InGaZnO4 (R3m) with Mg on 25% of the Zn sites (3.1×10²¹ cm⁻³), crystal with Ga and Zn in separate layers, periodic array of neutral dopants, at the undoped r2SCAN lattice, site symmetry 3m by r2SCAN (remark: not checked against measurements) → average bond length around Mg 1.986 Å, smallest first-neighbour distance around magnesium 1.981 Å, maximum nearest-neighbour distance of Mg 2.001 Å, displacement Δr of Mg relative to the host lattice site 0.06 Å, mean radius R1 of the replaced atom's first coordination shell in the dopant-free host 1.987 Å